Simulation summary

- NiAl(110) (clean surface), O atom (bonded to 2 O) of intact adsorbed O3, at a coverage of 1.08/nm²: PBEsol ΔSCF on r²SCAN+rVV10 geometries (remark: its lab check passed, but had no case like this; at best metastable, as a reacted form is lower) oxygen 1s electron binding energy below the Fermi level after calibration against a single experimental peak 532.10 eV
- Mg-doped tetragonal (P42/nmc) Hf0.5Zr0.5O2 with Mg on 6.25% of cation sites and compensating vacancies on 3.12% of O sites, polar-phase (001) in-plane lattice, ε_∥ = +2%, this phase in its lowest-energy epitaxial orientation, single quasirandom Hf15Zr15Mg2O62 supercell: r²SCAN+rVV10 (remark: not checked against measurements; the tetragonal cell is distorted, and is tetragonal only on average) orientationally averaged ε_∞ 4.72